First-principles data

Crystal  Symmetry  Case  Method  Remark  Result
lanthanum- and fluorine-doped tetragonal HfO₂ (space group P42/nmc) with La on 12.5% of the cation sites and F on 6.25% of the anion sites  -  no applied stress, one SQS realization with cell contents Hf₂₈La₄O₆₀F₄  r2SCAN+rVV10  this method missed its lab check; the tetragonal cell is distorted, and is tetragonal only on average  mean static permittivity (at fixed strain) 27.0; lowest principal static permittivity (at fixed strain) 24.7; middle principal static permittivity (at fixed strain) 26.7; highest principal static permittivity (at fixed strain) 29.5
rutile tin(IV) oxide  -  Co(Sn) defect, overall spin moment 1 μB when the defect charge is 0, 2 μB when it is -1, metastable arrangement when it is -1  HSE06 + one-dimensional multiphonon theory  a lower electronic state was found; from an extrapolated curve; such values missed their lab check badly, and real capture can be far faster  direct multiphonon capture cross-section at 300 K (electron capture at charge 0) 4.2e-16 cm²; direct multiphonon capture cross-section at 150 K (electron capture at charge 0) 5.2e-16 cm²; direct multiphonon capture cross-section at 450 K (electron capture at charge 0) 3.7e-16 cm²; direct multiphonon capture coefficient at 300 K (electron capture at charge 0) 1e-08 cm³/s; activation energy of the capture cross-section near 300 K (electron capture at charge 0) -0.01 eV
HfO2  Pca21  Y on Hf's site next to interstitial H, in its lowest form at each charge  r²SCAN  the supercell may bias an open shell's anisotropy; not checked against measurements  lowest principal value of the elastic dipole (positive if it expands the crystal) (charge +1, Fermi level at the valence band top) 8.2 eV; middle principal value of the elastic dipole (positive if it expands the crystal) (charge +1, Fermi level at the valence band top) 14.2 eV; highest principal value of the elastic dipole (positive if it expands the crystal) (charge +1, Fermi level at the valence band top) 14.5 eV
non-crystalline In–Ga–Zn oxide with [In]:[Ga]:[Zn] = 1:1:4  -  O atom (bonded to 1 In and 2 Zn; 3.01 Å from the defect) at an O vacancy holding one H (charge +1; as H on metal; the missing O was bonded to 1 In, 1 Ga and 2 Zn; nearest metals Ga at 1.8 Å, Zn at 2.0 Å, In at 2.5 Å, Zn at 2.6 Å and Ga at 3.2 Å)  LAK on r2SCAN geometries  such values missed their lab check; a learned potential made the glass  quadrupole coupling C_Q of ¹⁷O 5.11 MHz
Ti(CH₃)Cl–TiSi₂(131) adsorption system (Strukturbericht C54 substrate, Si/Ti termination, Miller indices in the a < b < c setting)  -  -  RPBE//rev-vdW-DF2  the same calculation in rev-vdW-DF2 missed its lab check  formation energy (against Ti(s), CH4(g), HCl(g) and H2(g)) -2.28 eV
inverse spinel dizinc stannate  P4₁22  Auᵢ defect  DD-RSH-CAM  a lower state may be missing; the guest may have taken a host atom's site; spin-orbit coupling matters here, and is left out; less sure for a partly filled d or f shell; an unsure finite-size correction; the carriers may be the host's own; a charge may not be stable; the host's gap may be too wide; this method missed its lab check  transition level above valence band (+5/+4) 1.09 eV; transition level below conduction band (+5/+4) 3.69 eV
O-covered Mo(110) (0.50 ML, threefold sites, 2×1)  -  surface Mo atom (bonded to 2 O and 10 Mo, and to N of the adsorbate; 1.0 Å below the adsorbate-free surface's top heavy atom; one of 2 alike) beside reacted Zr(NEtMe)4 (split into C9H24N3Zr (on Mo and O) and C3H8N (on Mo)), adsorbed at an areal density of 0.55/nm²  PBEsol ΔSCF on r2SCAN+rVV10 geometries  its lab check passed, but had no case like this; other products may be lower  core-level Mo 3d5/2 binding energy (from the Fermi level, calibrated to one measured line) 228.30 eV; core-level Mo 3d5/2 binding-energy shift (relative to the substrate's own line) 0.41 eV
non-crystalline In-Ga oxide of metal composition In:Ga = 1:2  -  O atom (neighbours Ga at 1.91 Å (which has 4 O), Ga at 1.96 Å (5 O), In at 2.15 Å (4 O); 5.92 Å from the defect) at an O vacancy holding one H (charge 0; as H on metal; the missing O was bonded to 3 Ga; nearest metals Ga at 1.6 Å, Ga at 2.2 Å, Ga at 2.6 Å, Ga at 2.8 Å and Ga at 3.1 Å)  HSE06 on r2SCAN geometries  a learned potential made the glass; this form is never the stable one in HSE06  net s spin on the atom (in its PAW sphere) 0.006 electrons; net p spin on the atom (in its PAW sphere) 0.065 electrons
α-aluminum(III) oxide  -  (La(Al) + Ge(Al)) complex, charge state -1  r²SCAN  such values missed their lab check  initial-state O 1s binding-energy shift from the perfect crystal (one atom 3.0 Å from the defect's centre) -0.84 eV; initial-state O 1s binding-energy shift from the perfect crystal (one atom 3.5 Å from the defect's centre) -0.67 eV; initial-state O 1s binding-energy shift from the perfect crystal (mean over 2 atoms 3.6 Å from the defect's centre) -0.78 eV; initial-state O 1s binding-energy shift from the perfect crystal (one atom 4.1 Å from the defect's centre) -0.73 eV
amorphous In-Ga oxide (In:Ga = 1:5)  -  O atom (bonded to 1 In and 2 Ga; 3.20 Å from the defect) (the higher in shift of 2 such) at an O vacancy (charge 0; the missing O was bonded to 3 Ga; nearest metals Ga at 1.4 Å, Ga at 1.6 Å, Ga at 2.8 Å, Ga at 3.2 Å and Ga at 3.4 Å)  r²SCAN  not checked against measurements; a learned potential made the glass; with the core hole its sign may differ  initial-state O 1s binding-energy shift (relative to its element's mean in the defect-free film) -0.05 eV; initial-state O 1s binding-energy shift (relative to the same atom without the defect) -0.24 eV
non-crystalline Ga-Zn oxide of metal composition Ga:Zn = 1:5  -  Zn atom (bonded to 4 O; to 5 O without the defect; 2.38 Å from the defect) at an O vacancy holding one H (charge -1; as H on metal; the missing O was bonded to 5 Zn; nearest metals Zn at 2.0 Å, Zn at 2.0 Å, Zn at 2.2 Å, Zn at 2.4 Å and Zn at 2.5 Å)  LAK on r2SCAN geometries  such values missed their lab check; a learned potential made the glass; it may ionize in a larger cell; metals trap two of the electrons, and in HSE06 such forms are almost never as stable as charge +1  quadrupole coupling C_Q of ⁶⁷Zn -20.3 MHz
ZnF₂ (110) with one ZnF₂ unit added  -  reaction Zn(PMe3)2* + 2 F* → ZnF2(PMe3)2(g) at the added Zn atom (originally bonded to 5 F), simulation cell with a 1.65 nm² cross-section parallel to the surface  ωB97M-V//r2SCAN+rVV10  not checked against measurements; a state may be metastable  desorption energy of the etch product 3.48 eV
non-crystalline In-Zn oxide of metal composition In:Zn = 1:3  -  O atom (bonded to 2 In and 2 Zn; 3.24 Å from the defect) at an O vacancy holding one H (charge -1; as H on metal; the missing O was bonded to 3 In and 1 Zn; nearest metals Zn at 1.8 Å, In at 1.9 Å, Zn at 2.0 Å, In at 2.8 Å and In at 3.7 Å)  r²SCAN  such values missed their lab check; a learned potential made the glass; it may ionize in a larger cell; metals trap two of the electrons, and in HSE06 such forms are almost never as stable as charge +1; includes a lasting rearrangement of the glass  quadrupole coupling C_Q of ¹⁷O 2.05 MHz; field-gradient asymmetry η 0.81
the reaction Rh(acac)(cod)* → Rh(CH3C(O)CHC(CH2)O)(cod)* + H* on Rh(111) precovered with 11.4 Al per nm²  -  1.57 nm² cell, acac: acetylacetonate, cod: 1,5-cyclooctadiene  harmonic transition-state theory on rev-vdW-DF2  this method missed its lab check on clean surfaces' barriers; a bond is so stretched that an adsorbate may be little more than its pieces; the layer has a lower arrangement that the search missed; the surface itself rearranges; the search may have missed a lower arrangement of the layer; may be too fast, as any rise to the separated fragments isn't counted  log10 of the forward rate constant in s⁻¹ (200 °C) -1.6; log10 of the forward rate constant in s⁻¹ (300 °C) 0.9; log10 of the forward rate constant in s⁻¹ (400 °C) 2.7
non-crystalline In–Ga–Zn oxide with [In]:[Ga]:[Zn] = 2:3:1  -  O atom (bonded to 3 Ga; to 1 In and 3 Ga without the defect; 2.73 Å from the defect) at an O vacancy holding two H (charge +2; as one H on metal and a hydroxyl; the missing O was bonded to 1 In and 2 Ga; nearest metals Ga at 1.8 Å, In at 2.2 Å, Ga at 2.5 Å, Ga at 3.4 Å and Ga at 3.8 Å)  r²SCAN  such values missed their lab check; a learned potential made the glass  quadrupole coupling C_Q of ¹⁷O -3.37 MHz; field-gradient asymmetry η 0.58
bare Al(111)  -  C atom (in C3NiO3; bonded to O and Ni; one of 3 alike) of the adsorbed product of the step Ni(CO)4 → Ni(CO)3* + CO*, coverage 0.91 per nm²  r2SCAN+rVV10  the product may have lower forms  bond length C-O 1.15 Å; bond length C-Ni 1.78 Å; height above the adsorbate-free surface's top heavy atom 2.8 Å
H-terminated Ge(111) (one H per surface Ge atom)  -  etch step (*Ge)GeF3 + HF(g) + H2O(g) → *GeH + GeF4(g) + H2O(g) (HF breaking the last Ge-Ge back bond, with H2O as the proton's relay; once the site has reacted with 2 HF), computational cell spanning 1.25 nm² in the surface plane  r2SCAN+rVV10  other bonds change too  zero-point correction to the activation barrier (from the adsorbed state) -0.15 eV; zero-point correction to the transition-state energy (relative to the separated reactants) 0.03 eV
ligand substitution [Rh(H₂O)₆]³⁺ + SO₄²⁻ → [Rh(SO₄)(H₂O)₅]⁺ + H₂O in water  -  ligand, in any protonation state: sulfate  PBE0-D3(BJ)/SMD//B3LYP-D4 with no outer waters  the same calculation in ωB97M-V/SMD missed its lab check; the method's mean absolute error on like measurements is 10.0 log units  log10 of the binding constant at 25 °C 21.9
amorphous In-Ga oxide (In:Ga = 1:1)  -  Ga atom (bonded to 4 O; 3.48 Å from the defect) at an O vacancy with one H 3.0 Å away (charge +1; as H on metal; the missing O was bonded to 2 In and 2 Ga; the metals nearest to the vacant site are In at 2.2 Å, Ga at 2.4 Å, Ga at 2.4 Å, In at 2.8 Å and Ga at 3.4 Å)  r²SCAN  not checked against measurements; a learned potential made the glass; without the cell's charged background, about 0.2 eV higher per unit of positive charge; with the core hole its sign may differ  initial-state Ga 1s binding-energy shift (relative to its element's mean in the defect-free film) 0.08 eV; initial-state Ga 1s binding-energy shift (relative to the same atom without the defect) -0.01 eV
SiH3N(CH3)2 adsorbed on Si-terminated tetragonal MoSi2(112) precovered with 8.1 Cl per nm²  -  1.24 nm² cell  rev-vdW-DF2  this method missed its lab check on clean surfaces; the surface itself rearranges; the layer has a lower arrangement that the search missed; may include a further rebuilding of the surface; it binds differently on the clean surface  change in adsorption energy from the clean surface (positive if weaker) 0.76 eV
non-crystalline Ga-Zn oxide of metal composition Ga:Zn = 5:1  -  Ga atom (with a share of the trapped electrons; neighbours O at 1.90, 1.95 and 1.96 Å; nearest metal Ga at 2.57 Å; 1.74 Å from the defect) at an O vacancy holding one H (charge -1; as H on metal; the missing O was bonded to 3 Ga; nearest metals Ga at 1.6 Å, Ga at 1.7 Å, Ga at 2.2 Å, Ga at 3.2 Å and Ga at 3.3 Å)  r²SCAN  not checked against measurements; a learned potential made the glass; metals trap two of the electrons; without the cell's charged background, about 0.2 eV higher per unit of positive charge; with the core hole its sign may differ  initial-state Ga 1s binding-energy shift (relative to its element's mean in the defect-free film) 0.06 eV; initial-state Ga 1s binding-energy shift (relative to the same atom without the defect) -0.16 eV
the reactant complex of the gas-phase protolysis VCl4 + CH3OH → V(CH3O)Cl3 + HCl  -  doublet  ωB97X-D3(BJ)  -  V-Cl distance (bond that the reaction breaks) 2.17 Å; V-Cl Mayer bond order (bond that the reaction breaks) 1.08; H-O distance (bond that the reaction breaks) 0.97 Å; H-O Mayer bond order (bond that the reaction breaks) 0.94; V-O distance (bond that the reaction forms) 2.17 Å; V-O Mayer bond order (bond that the reaction forms) 0.34
reaction IrF2* + H* → IrF* + HF* on Si-terminated IrSi(011) (axes b < a < c) precovered with 10.2 F per nm²  -  1.57 nm² of surface per periodic cell  rev-vdW-DF2  the layer has a lower arrangement that the search missed; the surface itself rearranges; the search may have missed a lower arrangement of the layer; may include a further rebuilding of the surface  Ir-F distance in the transition state (breaking bond) 2.05 Å; F-H distance in the transition state (forming bond) 1.46 Å; magnitude of the transition state's imaginary frequency (rigid slab) 275 cm-1; net Bader charge on the adsorbate in the transition state -0.82 e; zero-point correction to the forward barrier -0.06 eV
initially clean ZrN(100) after adsorption of 1.2 H atoms per nm²  -  simulation cell with a 0.84 nm² cross-section parallel to the surface  r2SCAN+rVV10  -  number of broken back bonds in the cell 0